DFT results

Calculations on Ag2InScF6 (Fm-3m) with PET-MAD-S 1.6 (machine-learned potential) yield a lowest optical phonon at the zone centre (negative if imaginary) of -112.1 cm⁻¹.
With PET-OMAD-S (machine-learned potential), we obtain for Cs2Se (P63/mmc) (at 0.5 GPa) a lowest optical phonon at the zone centre (negative if imaginary) of 36.26 cm⁻¹.